When TaNbCN (space group P4/mmm, no. 123) (biaxially strained by -2.4% in the (001) plane) is calculated with LDA, the N(E) within ~0.2 eV of E$_{F}$ is 0.362 states/eV per atom and the ⟨v$_{F}$⟩ is 8.890 10⁵ m/s.

When ordered Ge$_{0.4}$Si$_{0.6}$ (space group C2/m, no. 12) (cell parameters taken from Sn$_{2}$Si$_{3}$) is calculated with TPSS, the calculated electronic band gap is 0.4 eV.